First-principles data

We ran hybrid DFT (HSE06) on Sr2HgO3 [I4/mmm] (remark: doubtful: two programs disagree under PBEsol) and found that its calculated band gap E$_{g}$ is 1.36 eV.